Computed values

Q: What does PBE0-D3(BJ) give for the gas-phase reaction W(C6H6)2 → W(C6H6) + C6H6 (remark: not checked against measurements; a ground state's spin is unsure)?
A: The reaction enthalpy ΔrH at T = 298 K is 387.9 kJ/mol and the reaction entropy ΔS at T = 298 K and p = 1 bar is 195 J/(mol K).

Q: What does HSE06-D3(BJ)//r²SCAN+rVV10 with a ωB97M-V cluster correction give for the etch step (*Si)GeH2(OH) + HCl(g) → *SiH + GeH2Cl(OH)(g) (HCl breaking the last Ge-Si back bond) on hydrogen-terminated silicon (111) with one Si-H bond per top-layer atom (cell area 1.15 nm²) (remark: not checked against measurements)?
A: The E_ads = E(surface + reactant) − E(surface) − E(reactant) is -0.38 eV, the overall reaction energy (isolated reactants to isolated products) is -0.31 eV, the reaction energy from separated reactants to adsorbed products is -0.59 eV and the E_des of the gaseous product is 0.28 eV.

Q: What does r²SCAN give for an O atom (bonded to 1 Ga and 3 Zn; 3.01 Å from the defect) at interstitial H (charge +1; as a hydroxyl; nearest metals Ga at 2.3 Å, Ga at 2.5 Å, Zn at 2.7 Å, Ga at 3.3 Å and In at 3.3 Å) in amorphous indium gallium zinc oxide with an atomic ratio of In:Ga:Zn = 2:1:2 (remark: such values missed their lab check; a learned potential made the glass; includes a lasting rearrangement of the glass)?
A: The NQCC C_Q for ¹⁷O is 2.56 MHz and the electric-field-gradient (EFG) asymmetry η is 0.78.

Q: What does ωB97M-V//r²SCAN+rVV10 give for the reaction GeH4 → GeH3* + H* (with the H going to the surface's O) on amorphous Al2O3 with 7.2 OH per 100 Å² of surface (surface cell area 1.11 nm²) (remark: not checked against measurements; one patch of a glass that a learned potential made; the slab has a lower form)?
A: The energy of the adsorbed products relative to the separated reactants, with surface annealing is 0.14 eV.

Task: estimate the B3LYP-D4/C-PCM with no outer waters result for [Pt(C3H4N2)(H2O)3]2+ (solvent: water) (square planar, singlet, ligand bound by 1 ring N, protonated at ring N; ligand, in any protonation state: imidazole).
Answer: Pt–N_ring bond distance 1.989 angstrom, shortest platinum–water bond length 2.045 angstrom and largest Pt–Ow bond distance 2.084 angstrom

Q: What does RPBE on rescaled PBEsol geometries give for a freestanding (110) thin film (t = 0.8 nm) of cobalt aluminide in #221 (4-atomic-layer slab, ordered F adsorption on the top side at a coverage of 8.9 × 10¹⁴ atoms/cm², conduction along [001] at 300 K) (remark: not checked against measurements)?
A: The ballistic conductance per unit width is 8.91 G₀/nm, the ballistic electrical conductance divided by cross-section area is 0.850 ×10¹⁵ S/m², the per-area ballistic conductance ratio (G/A)/(G/A)_bulk is 1.82, the σ/σ_bulk (same constant τ) is 1.23 and the fraction of the adsorbate-free film's ballistic conductance along the same lattice direction is 0.966.

Q: What does rev-vdW-DF2//r²SCAN+rVV10 give for CF4 adsorbed on a β-Si3N4(0001) surface terminated with 6.0 NH2 nm⁻² and 6.0 NH nm⁻² (adsorbed without dissociation, 0.67/nm²) (remark: not checked against measurements)?
A: The binding energy to the surface (negative if bound) is -0.14 eV.

Task: estimate the HSE06 ΔSCF result for an O atom (bonded to 2 Hf at 1.91 to 1.99 Å with an angle of 158°; 2.6 Å from the defect's centre; 0.6 Å into the monoclinic HfO2 from the interface) at an O vacancy with added 2 H (charge -2; 1.2 Å into the monoclinic HfO2 from the interface) in a stack of monoclinic HfO2(001) on amorphous SiO2 (remark: atoms' shifts narrowly missed their lab check; one small model of the interface).
Answer: EB(O 1s) − mean EB(O 1s, interior of defect-free monoclinic HfO2) -1.71 eV